With hybrid DFT (HSE06), we obtain for IrB(100) [Cmcm, orthorhombic] (film 8.1 angstroms in thickness) (remark: doubtful: it includes the strain energy of another functional's geometry) a surface energy of 2.68 J/m². With SCAN+rVV10, we obtain for a (001)-oriented film of Li2CuSn2 (approximately 10 Å thick) a density of states within about 0.2 eV of the Fermi level of 0.489 states/eV per atom. With r2SCAN+D3(BJ), we obtain for an iodine dopant on a selenium site (site 1 of 3) in ZrSn4S7Se3 [P3m1, trigonal] (sublattice concentration 1/9) (remark: doubtful: the moment doesn't fit the electron count, so bands are partly filled on this k-mesh) a net spin moment of the cell of 0.600 μB and a largest spin moment on one atom of 0.048 μB. With DFT (r2SCAN), we obtain for CaLa2Au6 [P6/mmm, hexagonal] a density of states within about 0.4 eV of the Fermi level of 0.589 states/eV per atom. Calculations on a zirconium dopant on a tantalum site (site 3 of 4) in Ta2WAlC2 [P3m1, trigonal] (sublattice concentration 1/16) with DFT (PBEsol) (remark: doubtful: the cells may differ in a second way, such as a distortion that only some of them made, so their differences needn't come from the stated change) yield a density of states within about 0.4 eV of the Fermi level of 0.354 states/eV per atom. Calculations on CsRb3Sc4S8 [R3m] with DFT (PBEsol) yield an elastic Debye temperature of 329.2 K. Calculations on KBaSb [F-43m, cubic] with r2SCAN-L yield a calculated widest gap near the Fermi level of 1.438 eV and a calculated gap between filled and empty levels of 1.438 eV. With HISS, we obtain for LiCaAs(001) [Pnma, orthorhombic] (film 15.7 angstroms in thickness) a calculated smallest direct gap of 1.381 eV. With hybrid DFT (HSE06), we obtain for a neutral phosphorus-on-gallium antisite (next to 3 As and 1 P) in In2GaPAs2 [P3m1, trigonal] (48-atom supercell, referenced to the pure elements) (remark: doubtful: it includes the strain energy of another functional's geometry) a formation energy of 2.63 eV. Calculations on the (010) surface of YZrSe3 [P21/m] (3.8 Å film) with v2-sregTM yield a calculated band gap of 0.17 eV. Calculations on a beryllium dopant on a zinc site in 2H-ZnSe (sublattice concentration 1/24) with r2SCAN+D3(BJ) yield a substitution energy of -0.05 eV. With DFT (r2SCAN), we obtain for In substituting for Ag in LaPt4Ag [F-43m] (1 in 8) a density of states within about 0.4 eV of the Fermi level of 0.523 states/eV per atom.